Simulation summary

Within PBEsol, tetragonal Co₄Fe₃NiPt₂ [P4mm] is found to have a DOS within ~0.4 eV of E_F of 0.953 states/eV per atom, a spin polarisation of the electronic states near the Fermi level of -55.68 % and a largest on-site spin moment of 2.795 μB.
A neutral Rh vacancy in tetragonal ordered MgHf₀.₅Zr₀.₅Rh₂ [P4/mmm] (32-atom supercell) was studied in HSEsol, where its DOS within ~0.4 eV of E_F equals 0.297 states/eV per atom.
Within OFR2, a neutral Sb vacancy in Zr4Sb2AsP [P-3m1] (32-atom cell) is found to have a DOS within ~0.4 eV of E_F of 0.426 states/eV per atom.
Within HSE06, a neutral C vacancy (site 1 of 3) in orthorhombic ordered Ta₀.₆Nb₀.₄C [Immm] (50-atom supercell) is found to have a DOS within ~0.4 eV of E_F of 0.286 states/eV per atom.
Within HSE06+D3(BJ), a P dopant on a S site (next to 3 Mo) in trigonal MoSSe₃Ta [P3m1] (1 of 6 replaced) is found to have a DOS within ~0.4 eV of E_F of 0.351 states/eV per atom.
Within r2SCAN+SOC, neutral antisite Si on the Ge sublattice in monoclinic GeNiPt₅Si₂ [C2] (36-atom supercell) is found to have a DOS within ~0.4 eV of E_F of 0.322 states/eV per atom.
A Sc dopant on a Zr site (site 1 of 2) in trigonal ordered Hf₀.₅Zr₀.₅SeTe [P3m1] (1 of 6 replaced) was studied in r2SCAN+D3(BJ)-ATM+SOC, where its DOS within ~0.4 eV of E_F equals 0.184 states/eV per atom.
Within TASK, a neutral Nb vacancy (site 2 of 2) in trigonal Nb₂Se₂Te₄W [P3m1] (36-atom supercell) is found to have a DOS within ~0.4 eV of E_F of 0.396 states/eV per atom.